Calculated properties

Within DFT-r2SCAN, hexagonal perovskite Nb4Ba5O15 is found to have a mean energy ⟨ħω⟩ of the polar phonon modes of 63 meV and an average phonon energy of 38 meV.